First-principles data

MACE-MPA-0+D3(BJ) (machine-learned potential) predicts that a 2D sheet of In$_{4}$Te$_{2}$SeS (Pm, monoclinic) (1 layer) has an E$_{f}$ of -0.3 eV atom⁻¹.

DFT (PBEsol) gives a Sr$_{3}$P$_{4}$(0 1 0) slab (Fdd2, orthorhombic) (4.3 Å film) a valence band maximum below the vacuum level of 3.3 eV.

PBE0 gives Ta on the Sn site (Ta$_\text{Sn}$) (site 2 of 4) in ordered SnS$_{1.25}$Se$_{0.75}$ (P3m1, trigonal) (25% Ta) (remark: doubtful) a net spin magnetization integrated over the cell of 0.120 μ_B and a largest local spin magnetic moment μ$_{spin}$ of 0.090 μ_B.

DFT (r2SCAN) gives a neutral Te antisite on the S site (Te$_\text{S}$) in ordered CdS$_{0.5}$Te$_{0.5}$ (R3m, rhombohedral) (28-atom cell, from the pure elements) (remark: doubtful: it includes the strain energy of another functional's geometry) a ΔE$_{f}$ of 0.5 eV.

DFT (PBE) predicts that Y3In2N5 (R-3m) has a cell length a of 3.450 angstrom, a lattice parameter c of 40.83 angstrom, a crystal density of 6.705 g/cm3, an average distance from each atom to its closest neighbor of 2.407 angstrom and a shortest interatomic distance d$_{min}$ of 2.401 angstrom.

DFT (r2SCAN) predicts that a Zr$_{3}$Ta$_{2}$C$_{5}$(1 0 0) slab (R$\bar{3}$m, rhombohedral) (11.2 Å film) has a work function Φ of 4.7 eV.

DFT (r2SCAN) predicts that a rutile TiO$_{2}$(1 1 0) slab (6.5 Å film) has an electron affinity χ of 5.0 eV. When TiO2 (rutile, P42/mnm) is measured, the electron affinity is 4 eV.

HSE06+D3(BJ) predicts that Mg$_{6}$SeS$_{2}$Te$_{3}$ (P$\bar{6}$2m, hexagonal) (remark: doubtful: it includes the strain energy of another functional's geometry) has an E$_{mix}$ (ref. Mg$_{2}$STe and Mg$_{2}$SeTe, both P$\bar{6}$m2) of -0.116 meV per atom.

r2SCAN+SOC predicts that Mo substituting for W in W2B (I4/mcm) (1 in 16) (remark: doubtful: it includes the strain energy of another functional's geometry) has a ΔE$_{sub}$ of -0.1 eV.

PET-OMAD-S (machine-learned potential) gives ZrTi$_{2}$N$_{3}$ (Immm, orthorhombic) a wavenumber of the lowest-lying optical phonon at the Brillouin zone centre (negative if imaginary) of 191.8 cm⁻¹.

DFT (PBE) gives LiBeBO$_{3}$ (P$\bar{1}$, triclinic) a calculated energy band gap of 6.3 eV.

PET-OMat-S (machine-learned potential) gives the neutral Ba vacancy (V$_\text{Ba}$) in ordered Ba$_{0.75}$Ca$_{0.25}$ (P6$_{3}$/mmc, hexagonal) (24-atom cell, Ca-rich) a ΔE$_{f}$ of 0.8 eV.

DFT (PBEsol) gives a rutile VO$_{2}$(0 0 1) slab (P4$_{2}$/mnm, tetragonal) (7.0 Å film) a density of electronic states g(E) within roughly 0.2 eV on either side of the Fermi level of 0.473 states/eV per atom, a spin polarization near the Fermi level of 81.03 % and a largest local spin magnetic moment μ$_{spin}$ of 0.913 μ_B.

DFT-LDA predicts that As on the Si site (As$_\text{Si}$) (4-fold site) in ZrCuSi$_{2}$ (P4/nmm, tetragonal) (under -1% of biaxial strain in the (001) plane (on the ordered crystal's own axes), 1 in 16) has a density of electronic states g(E) within roughly 0.4 eV on either side of the Fermi level of 0.300 states/eV per atom.

PET-OMat-S (machine-learned potential) predicts that an InCu$_{2}$Sb(11$\bar{2}$0) slab (P$\bar{6}$m2, hexagonal) (8.4 Å film) has a surface energy σ of 0.8 J/m^2.

LDA (VWN) gives SiH (P$\bar{3}$m1, trigonal) a calculated energy band gap of 1.9 eV.

MACE-MPA-0 (machine-learned potential) gives S substituting for Se in Ca4Te3Se (Pm-3m) (1 in 4) a ΔE$_{sub}$ of 0.1 eV.

DFT-LDA predicts that Mn substituting for Re in Re2Al (I4/mmm) (1 in 18) has a density of electronic states g(E) within roughly 0.4 eV on either side of the Fermi level of 0.452 states/eV per atom.

PET-MAD-S 1.6+D3(BJ) (machine-learned potential) predicts that a 2D sheet of SnSSe (C2/m, monoclinic) (1 layer) has an E$_{f}$ of -0.4 eV atom⁻¹.

DFT (PBE) predicts that AlInGa2Zn2O8 (C2/m) has a volume per atom of 11 Å^3/atom.

HSE06@PBE predicts that a ZrSiC$_{2}$(11$\bar{2}$0) slab (R3m, rhombohedral) (9.9 Å film) has an electron affinity χ of 2.5 eV.

DFT (PBEsol) predicts that a CdHfAs$_{2}$O$_{8}$(1 0 0) slab (I$\bar{4}$m2, tetragonal) (3.4 Å film) has a surface energy σ of 0.7 J/m^2.

DFT (PBE) predicts that a film with its surfaces parallel to the (111) planes of Ni$_{3}$Fe (about 8 Å thick) (remark: doubtful) has a spin polarization near the Fermi level of -66.44 %.

MACE-MPA-0 (machine-learned potential) gives MgGeO3 (C2/m) an E$_{f}$ of -2.2 eV atom⁻¹. Experiment gives MgGeO3 (phase not stated) a formation enthalpy of -1208.3 kJ/mol (298 K).